## La5PtIn2 (Pbam, No. 55)
r2SCAN results
elastic tensor component C11: 39.8 GPa
elastic tensor component C12: 40.4 GPa
elastic tensor component C13: 39.6 GPa
elastic tensor component C22: 67.0 GPa
elastic tensor component C23: 40.5 GPa
elastic tensor component C33: 78.4 GPa